We ran DFT-r2SCAN on orthorhombic FeMn$_3$Ta$_4$ (Pmmm) and found that its net spin moment is 0.10 μB/atom.
When TiPtCuAu (I-4m2) is calculated with DFT-PBEsol, the net spin moment is 0.08 μB/atom.
We ran DFT-PBEsol on orthorhombic FeCu$_3$Se$_2$S$_2$ (Cmm2) (superlattice, 1/1 stacking) and found that its net spin moment is 0.38 μB/atom.
We ran DFT-PBEsol on orthorhombic Ni$_2$MnHfLu (Pmmm) (superlattice, 1/1 stacking) and found that its net spin moment is 0.56 μB/atom.